Computed values

formula & case & functional & remark & result \\
\hline
rutile TiO2 with 2 B for Ti and 1 O vacancy in 8 formula units & lowest arrangement found, stress-free, space group P1, the ideal rutile cell's axes a ≤ b & PBEsol on r2SCAN+rVV10 geometries & not checked against measurements; the rutile cell is probably only metastable & ⟨Z*aa⟩ of Ti 4.96 e; average Born effective charge of Ti along the b axis 4.75 e; average Born effective charge of Ti along the c axis 6.72 e; ⟨Z*aa⟩ of B 3.13 e; average Born effective charge of B along the b axis 2.23 e; average Born effective charge of B along the c axis 2.69 e \\
rutile cell of 8 TiO2 formula units with 2 Ti replaced with Nd and 1 O atom removed & lowest arrangement found, stress-free, space group P1, the ideal rutile cell's axes a ≤ b & PBEsol on r2SCAN+rVV10 geometries & not checked against measurements; the rutile cell is partly reconstructed & ⟨Z*aa⟩ of Ti 4.73 e; average Born effective charge of Ti along the b axis 4.84 e; average Born effective charge of Ti along the c axis 5.55 e; ⟨Z*aa⟩ of Nd 3.97 e; average Born effective charge of Nd along the b axis 4.26 e; average Born effective charge of Nd along the c axis 4.41 e \\
perovskite SrTiO3 with 4 Sr replaced by Ba in a supercell of 8 formula units & one quasi-random cell, (001) film clamped to the lattice of SrRuO3, space group P42mc, pseudocubic axes a ≤ b & PBEsol on r2SCAN+rVV10 geometries & not checked against measurements; for one orientation of the dopants & ⟨Z*aa⟩ of Ti 7.12 e; average Born effective charge of Ti along the b axis 7.12 e; average Born effective charge of Ti along the c axis 5.94 e; ⟨Z*aa⟩ of O -3.26 e; average Born effective charge of O along the b axis -3.26 e; average Born effective charge of O along the c axis -2.89 e \\
anatase-phase TiO2 & (001) film at +1% biaxial strain, space group I41/amd, the ideal anatase cell's axes a ≤ b & PBEsol on r2SCAN+rVV10 geometries & not checked against measurements & ⟨Z*aa⟩ of Ti 6.53 e; average Born effective charge of Ti along the b axis 6.53 e; average Born effective charge of Ti along the c axis 5.81 e; ⟨Z*aa⟩ of O -3.27 e; average Born effective charge of O along the b axis -3.27 e; average Born effective charge of O along the c axis -2.91 e \\
(B, Ta) co-doped anatase TiO2 (1 B_Ti + 1 Ta_Ti in 8 f.u.) & lowest arrangement found, stress-free, space group P1, the ideal anatase cell's axes a ≤ b & PBEsol on r2SCAN+rVV10 geometries & not checked against measurements & ⟨Z*aa⟩ of Ti 5.85 e; average Born effective charge of Ti along the b axis 6.19 e; average Born effective charge of Ti along the c axis 5.39 e; ⟨Z*aa⟩ of B 2.87 e; average Born effective charge of B along the b axis 2.19 e; average Born effective charge of B along the c axis 2.86 e \\
rutile cell of 8 TiO2 formula units in which silicon replaces 1 of the titanium atoms & (101) film clamped to the lattice of RuO2, space group P-1, the ideal rutile cell's axes & PBEsol on r2SCAN+rVV10 geometries & not checked against measurements & ⟨Z*aa⟩ of Ti 6.05 e; average Born effective charge of Ti along the b axis 5.83 e; average Born effective charge of Ti along the c axis 7.22 e; ⟨Z*aa⟩ of Si 4.76 e; average Born effective charge of Si along the b axis 4.64 e; average Born effective charge of Si along the c axis 5.31 e \\
TiO2 (anatase, 8 f.u. cell, 1 Zr in place of Ti) & (101) film at +2% biaxial strain, space group P1, the ideal anatase cell's axes & PBEsol on r2SCAN+rVV10 geometries & not checked against measurements & ⟨Z*aa⟩ of Ti 6.63 e; average Born effective charge of Ti along the b axis 6.14 e; average Born effective charge of Ti along the c axis 5.53 e; ⟨Z*aa⟩ of Zr 6.03 e; average Born effective charge of Zr along the b axis 5.74 e; average Born effective charge of Zr along the c axis 5.83 e \\
TiO2 (anatase, 12 f.u.) with 1 of the Ti sites occupied by Sr and 1 of the O sites vacant & lowest arrangement found, stress-free, space group P1, the ideal anatase cell's axes a ≤ b & PBEsol on r2SCAN+rVV10 geometries & not checked against measurements; the anatase cell is partly reconstructed & ⟨Z*aa⟩ of Ti 5.68 e; average Born effective charge of Ti along the b axis 6.14 e; average Born effective charge of Ti along the c axis 5.31 e; ⟨Z*aa⟩ of Sr 2.82 e; average Born effective charge of Sr along the b axis 2.51 e; average Born effective charge of Sr along the c axis 3.01 e \\
rutile TiO2 with 1 Be substituting for Ti and 1 Be interstitial per 8 formula units & lowest arrangement found, stress-free, space group P1, the ideal rutile cell's axes a ≤ b & PBEsol on r2SCAN+rVV10 geometries & not checked against measurements; the rutile cell is partly reconstructed & ⟨Z*aa⟩ of Ti 5.77 e; average Born effective charge of Ti along the b axis 5.84 e; average Born effective charge of Ti along the c axis 6.65 e; ⟨Z*aa⟩ of Be 2.23 e; average Born effective charge of Be along the b axis 1.68 e; average Born effective charge of Be along the c axis 2.70 e \\
TiO2 in the rutile structure & (100) film strained 50% of the way to the lattice of WO2, space group Pnnm, the ideal rutile cell's axes & PBEsol on r2SCAN+rVV10 geometries & not checked against measurements; its symmetry isn't settled & ⟨Z*aa⟩ of Ti 5.86 e; average Born effective charge of Ti along the b axis 6.21 e; average Born effective charge of Ti along the c axis 7.71 e; ⟨Z*aa⟩ of O -2.93 e; average Born effective charge of O along the b axis -3.11 e; average Born effective charge of O along the c axis -3.85 e \\
rutile cell of 8 TiO2 formula units in which hafnium replaces 1 of the titanium atoms & (101) film clamped to the lattice of IrO2, space group P-1, the ideal rutile cell's axes & PBEsol on r2SCAN+rVV10 geometries & not checked against measurements; for one orientation of the dopants & ⟨Z*aa⟩ of Ti 6.36 e; average Born effective charge of Ti along the b axis 6.02 e; average Born effective charge of Ti along the c axis 7.37 e; ⟨Z*aa⟩ of Hf 6.13 e; average Born effective charge of Hf along the b axis 5.77 e; average Born effective charge of Hf along the c axis 7.03 e \\
perovskite SrTiO3 with 3 Sr replaced by Ba in a supercell of 4 formula units & lowest arrangement found, (001) film at +3% biaxial strain, space group Pmm2, pseudocubic axes a ≤ b & PBEsol on r2SCAN+rVV10 geometries & not checked against measurements; for one orientation of the dopants & ⟨Z*aa⟩ of Ti 5.37 e; average Born effective charge of Ti along the b axis 5.37 e; average Born effective charge of Ti along the c axis 6.79 e; ⟨Z*aa⟩ of O -2.72 e; average Born effective charge of O along the b axis -2.72 e; average Born effective charge of O along the c axis -3.15 e \\
TiO2:Y,H (rutile, 1 Y_Ti + 1 H_i in 8 f.u.) & lowest arrangement found, stress-free, space group P1, the ideal rutile cell's axes a ≤ b & PBEsol on r2SCAN+rVV10 geometries & not checked against measurements & ⟨Z*aa⟩ of Ti 5.60 e; average Born effective charge of Ti along the b axis 5.73 e; average Born effective charge of Ti along the c axis 6.69 e; ⟨Z*aa⟩ of Y 4.22 e; average Born effective charge of Y along the b axis 4.35 e; average Born effective charge of Y along the c axis 4.97 e \\
rutile TiO2 with 1 Ti replaced by Sc and 1 by P in a supercell of 8 formula units & lowest arrangement found, stress-free, space group Cm, the ideal rutile cell's axes a ≤ b & PBEsol on r2SCAN+rVV10 geometries & not checked against measurements & ⟨Z*aa⟩ of Ti 5.49 e; average Born effective charge of Ti along the b axis 5.49 e; average Born effective charge of Ti along the c axis 7.15 e; ⟨Z*aa⟩ of P 5.13 e; average Born effective charge of P along the b axis 5.13 e; average Born effective charge of P along the c axis 5.58 e \\
rutile cell of 8 TiO2 formula units with 2 Ti replaced with La and 1 O atom removed & lowest arrangement found, (001) film at 0% biaxial strain, space group P1, the ideal rutile cell's axes a ≤ b & PBEsol on r2SCAN+rVV10 geometries & not checked against measurements; the rutile cell is partly reconstructed & ⟨Z*aa⟩ of Ti 4.70 e; average Born effective charge of Ti along the b axis 4.81 e; average Born effective charge of Ti along the c axis 5.52 e; ⟨Z*aa⟩ of La 4.20 e; average Born effective charge of La along the b axis 4.40 e; average Born effective charge of La along the c axis 4.65 e \\
rutile cell of 8 TiO2 formula units in which silicon replaces 1 of the titanium atoms & (110) film clamped to the lattice of MoO2, space group Cm, the ideal rutile cell's axes a ≤ b & PBEsol on r2SCAN+rVV10 geometries & not checked against measurements; for one orientation of the dopants & ⟨Z*aa⟩ of Ti 5.30 e; average Born effective charge of Ti along the b axis 5.30 e; average Born effective charge of Ti along the c axis 7.15 e; ⟨Z*aa⟩ of Si 4.04 e; average Born effective charge of Si along the b axis 4.04 e; average Born effective charge of Si along the c axis 5.25 e \\